- charge-compensated Ta-doped polar orthorhombic HfO2 (Pca2_1) with Ta on 12.5% and vacancies on 3.12% of the cation sites, σ = 0, single SQS configuration, Hf27Ta4O64: r²SCAN (remark: not checked against measurements) average high-frequency dielectric constant ε_∞ 4.81
- Hf0.5Zr0.5O2:Al,W (6.25 and 3.12 cat%, respectively) in the monoclinic P21/c phase, σ = 0, single SQS configuration, Zr15Hf14Al2WO64: DFT-LDA (remark: not checked against measurements) average high-frequency dielectric constant ε_∞ 5.16
- tetragonal (P42/nmc) ZrO2 with La on 6.25% of the cation sites and compensating vacancies on 1.56% of the O sites, clamped to the polar phase's (111) plane at -2% biaxial strain, in its own lowest orientation, one quasi-random Zr30La2O63 cell: DFT-LDA (remark: not checked against measurements) average high-frequency dielectric constant ε_∞ 5.53
- monoclinic (P21/c) Hf0.5Zr0.5O2 with Gd on 12.5% of the cation sites, Ti on 6.25% of the cation sites and compensating vacancies on 3.12% of the O sites, stress-free, one quasi-random Hf13Zr13Gd4Ti2O62 cell: DFT-LDA (remark: not checked against measurements) average high-frequency dielectric constant ε_∞ 5.11
- monoclinic (P21/c) ZrO2 with Dy on 12.5% of the cation sites and compensating vacancies on 3.12% of the O sites, stress-free, one quasi-random Zr28Dy4O62 cell: r²SCAN+rVV10 (remark: not checked against measurements) average high-frequency dielectric constant ε_∞ 4.73
- polar orthorhombic Pca21 phase of HfO2 in which yttrium replaces 6.25% of the cations, filling consecutive cation planes normal to c one at a time, and 1.56% of the oxygen atoms are removed for charge balance, variable-cell relaxation to zero stress, Hf30Y2O63 supercell: HSE (remark: not checked against measurements) average high-frequency dielectric constant ε_∞ 4.36
- vacancy-compensated Ni-doped ZrO2 (monoclinic, P21/c) with 3.12% Ni on cation sites and 1.56% vacancies on O sites, σ = 0, single SQS configuration, Zr31NiO63: HSE (remark: not checked against measurements) average high-frequency dielectric constant ε_∞ 4.48
- polar orthorhombic (Pca21) Hf0.5Zr0.5O2 with Al on 6.25% of the cation sites, Y on 6.25% of the cation sites and compensating vacancies on 3.12% of the O sites, stress-free, one quasi-random Hf14Zr14Al2Y2O62 cell: GGA-PBEsol (remark: not checked against measurements) average high-frequency dielectric constant ε_∞ 5.14